Calculations on the etch step H2O2(g) → H2O (near the surface, with no covalent bond to it) + O (on a further Si and a further Si), with the surface's Si-Si parted (the first reaction of H2O2 near the Si-Ge back bond of (*Ge)2(*GeH)SiH; Ge in place of three of the site's Si neighbours) on dimer-reconstructed Si(100)-(2×1) surface with each dimer atom capped by one H (1.18 nm² cell) with r2SCAN+rVV10 (remark: not checked against measurements) yield a ΔE_ads before reaction (negative if bound) of -0.30 eV and an energy of reaction, separated reactants to product of -4.93 eV.